Task: estimate the r2SCAN+rVV10 result for an isolated Cu adatom on Cu(100) with 0.25 ML of Sb substituted into the surface layer (remark: the adatom is metastable, as it's lower once it enters or rearranges the surface; the added element's arrangement is assumed).
Answer: energy change upon incorporation by exchange with a surface atom -0.892 eV

Q: What does r2SCAN+rVV10 give for a single Ru adatom on one layer of pseudomorphic Mo on Ta(110) (remark: the added element's arrangement is assumed)?
A: The energy change upon incorporation by exchange with a surface atom is -0.050 eV.

Task: estimate the PBEsol result for an isolated Rh adatom on Rh(111) with 0.25 ML of Pb substituted into the surface layer (remark: the added element's arrangement is assumed).
Answer: energy change upon incorporation by exchange with a surface atom -1.757 eV

Q: What does r2SCAN+rVV10 give for a single Co adatom on the Mo(110) surface alloy with 25 at.% Ni in the outermost layer (remark: the added element's arrangement is assumed)?
A: The energy change upon incorporation by exchange with a surface atom is -0.095 eV.